Calculated properties

Crystal  System  Functional  Remark  Initial-state Zn 1s binding-energy shift (relative to its element's mean in the defect-free film) [eV]  Initial-state Zn 1s binding-energy shift (relative to the same atom without the defect) [eV]
a-GaZnO (Ga:Zn = 1:5)  Zn atom (bonded to 4 O; 2.70 Å from the defect) at interstitial H (charge -1; as H on metal; nearest metals Zn at 1.5 Å, Zn at 2.0 Å, Zn at 2.7 Å, Zn at 2.8 Å and Zn at 3.0 Å)  DFT (r2SCAN)  not checked against measurements; a learned potential made the glass; usually not the lowest form at this charge; without the cell's charged background, about 0.2 eV higher per unit of positive charge; with the core hole its sign may differ  -0.08  0.04